thermal ALD of Ru on Ru(0001) from Ru(hfac)2(CO)2, then HCOOH, doses: 10 Pa for 2 s then 100 Pa for 10 s, with 5 s purges, hfac: hexafluoroacetylacetonate / a mean-field microkinetic model on r2SCAN+rVV10//rev-vdW-DF2 (worse than guessing on published processes) (remark: this model missed its lab check; the model has no sink for the precursor's carbon, so any that stays limits growth; self-limited growth) / net Ru growth per cycle (400 °C): 1.1 atoms/nm²